Task: estimate the GAM result for cubic ZnSe (-1.5% uniaxial strain along [111]).
Answer: E_strain 1.602 meV/atom and tension-positive uniaxial stress -1.277 GPa

Q: What does rev-vdW-DF2 give for TeS2 in R-3m, #166 (+3.6% uniaxial strain along [11-20]) (remark: without LO-TO splitting)?
A: The maximum zone-center phonon frequency (no LO-TO splitting) is 277 1/cm.

Task: estimate the r2SCAN result for PtF3 in R-3c.
Answer: ρ 7.635 g/cm3, mean distance to the closest neighbouring atom 2.045 Å and mean Pt–neighbor distance (6 nearest neighbors) 2.045 Å

Q: What does r2SCAN give for HfRuNiSi2 in I-4m2, #119?
A: The mean atomic volume is 14.3 Å3/atom.

Task: estimate the HSE06 result for SrCu2Se2 in I4/mmm, #139 (on the lattice of SrCu2S2).
Answer: mean distance to the closest neighbouring atom 2.581 Å and mean distance d_avg of the 4 nearest atoms from the Se site 2.445 Å

Q: What does r2SCAN give for cubic spinel CdIn2O4 (-2% biaxial strain in the (110) plane)?
A: The E_strain is 7.665 meV/atom and the average in-plane stress (σxx + σyy)/2 (tensile > 0) is -4.391 GPa.

Q: What does r²SCAN+rVV10 give for HfMoS3Te in P3m1 (+1.6% biaxial strain in the (0001) plane)?
A: The mean atomic volume is 22.3 Å3/atom.

Task: estimate the r2SCAN result for AsGaO2S in P4mm, #99.
Answer: mean atomic volume 14.3 Å3/atom